Simulation summary

Pb5S3Se2 (#71), (0 1 0)-oriented surface, 12.2 Å film by DFT (PBE) => IP 4.48 eV
wurtzite InN (P63mc), (11-20) surface, 5.3 Å film by DFT (LDA) => IP 5.48 eV